First-principles data

Ru adatom on Ti(0001) by GGA-PBEsol (remark: the program warned about an electronic state) => d_min(adatom–Ti) at the saddle point of the lowest-energy hopping path 2.23 angstrom, adatom z coordinate at the saddle point of the easiest hop, with the clean surface's topmost atom at z = 0 1.56 angstrom, magnitude of the adatom's Hirshfeld magnetic moment (spin only) at the easiest hop's transition state 0.01 Bohr magnetons
a (001) superlattice of perovskite SrTiO3 and BaTiO3, 1 and 3 cation planes in turn, stress-free by HSE06 on r2SCAN+rVV10 geometries (remark: not checked against measurements) => ΔE vs. 0.25 SrTiO3 (perovskite) + 0.75 BaTiO3 (perovskite) 13.6 meV per formula unit
amorphous Al2O3 with 7.2 OH per nm², reaction [C2H5O]* + HfCl4 → Cl* + [C2H5O]HfCl3 at a full inhibitor layer of ethanol (bound by EtOH + OH* → C2H5O* + H2O; 5.4 per nm²), 1.11 nm² cell by rev-vdW-DF2//r2SCAN+rVV10 (remark: not checked against measurements; from a constrained structure, not a true saddle; one patch of a glass that a learned potential made; the slab has a lower form) => TS energy relative to separated reactants -0.24 eV, activation energy E_a referenced to the adsorbed state 0.44 eV
YRhSi (space group Pnma), r2SCAN structure, axes b < a < c by r2SCAN + spin-orbit coupling + Boltzmann transport with a constant relaxation time (remark: the same calculation in r2SCAN missed its lab check on Hall coefficients for a constant mean free path) => initial slope dρ_H/dB of the ordinary Hall resistivity for B ∥ a at 295 K (negative if electron-like) 1.62 ×10⁻¹⁰ m³/C, normal Hall coefficient at 295 K (low field along b, negative for n-type conduction) 2.08 ×10⁻¹⁰ m³/C, weak-field ordinary Hall constant at 295 K for a c-axis field (positive if hole-like) -3.34 ×10⁻¹⁰ m³/C, ordinary Hall coefficient R_0 in the weak-field limit at 295 K, averaged over directions (negative for electron-like carriers) 0.119 ×10⁻¹⁰ m³/C